Computed values

| formula | space group | case | theory | remark | result |
|---|---|---|---|---|---|
| Sn5Ge8Si | Imm2, No. 44 | substitutional phosphorus on the germanium site (P_Ge) (site 6 of 8), 1 in 16 | DFT-r2SCAN | - | unit-cell edge length a 4.266 Å; b-axis lattice constant 4.210 Å; length of lattice vector c 41.69 Å; average distance from the dopant site to its 4 nearest neighbors 2.531 Å; ΔV_atom/V_atom -0.195 % |
| Pd3Au4Bi | I4/mmm, No. 139 | neutral palladium vacancy (V_Pd) (next to 8 Au and 4 Bi), 32-atom cell | SOGGA | - | average DOS within approximately ±0.4 eV of the Fermi level 0.507 states/eV per atom |
| CaAg2GeS4 | I222, No. 23 | - | DFT-r2SCAN | - | theoretical E_g^dir 0.904 eV |
| NiAgCu4 | P-3m1, No. 164 | (11-20) slab, 7.8 Å film | DFT-HSE06 | - | theoretical bandgap 0.00 eV |
| FrYO2 | P6_3/mmc, No. 194 | (11-20) slab, 7.1 Å film | DFT-HSE06 | - | E_vac − E_CBM 0.88 eV |
| LaRu2Ge2 | I4/mmm | (100) surface, 6.4 Å film | HSE12s | - | E_vac − E_F 4.10 eV |
| HfNb2Te6 | C2/m, No. 12 | freestanding sheet, 1 layer | DFT (LDA) | - | E_vac − E_F 5.01 eV |
| Ba8CuGa2 | C2/m, No. 12 | substitutional potassium on the barium site (K_Ba) (next to 1 Cu and 3 Ga), 12.5% K | DFT-HSE06 | - | average DOS within approximately ±0.4 eV of the Fermi level 0.854 states/eV per atom |
| YFe4As2 | P4_2/mnm, No. 136 | (100) slab, 10.7 Å film | MS-PBEl | doubtful | E_vac − E_F 4.42 eV |
| TiPtNiZn | I-4m2, No. 119 | neutral titanium-on-zinc antisite (Ti_Zn), 32-atom cell | DFT-r2SCAN | - | mean outward displacement of first-shell atoms from the defect site 0.016 Å; maximum host-atom displacement Δr_max 0.043 Å |
| NbW | Amm2, No. 38 | (110) slab, 7.8 Å film | DFT-HSE06 | - | average DOS within approximately ±0.2 eV of the Fermi level 0.681 states/eV per atom |
| AlB2-type TiB2 | P6/mmm | Li substituting for Ti, 1 in 8 | DFT-r2SCAN | - | substitution energy 3.44 eV |